First-principles data

Formula & Symmetry & System & Method & Result \\
\hline
Mn2ScP2 & I4/mmm & - & optPBE-vdW & volume 13.5 Å³/atom \\
H2V2O5 & C2/m & +2.4% biaxial strain in the (001) plane & OFR2 & net magnetic moment 0.22 μB/atom \\